Within HSE12s, NaNiO<sub>2</sub> (No. 14) ([100]–[010] shear strain: +4.5%) is found to have a magnetic moment per atom of 0.25 μB/atom. Within HSE06 hybrid DFT, CuGa<sub>2</sub>Pt<sub>2</sub> (No. 164) is found to have a calculated VBM–CBM gap of 0.00 eV. Within r2SCAN meta-GGA, Cu2In4SbPSe4 (C222) is found to have a cell volume per atom of 26.4 Å3/atom. Cu<sub>2</sub>Ta (No. 194) was studied in HSE06 hybrid DFT, where its frequency of the lowest Γ-point optical mode (negative values denote imaginary frequencies) equals -52.59 cm-1.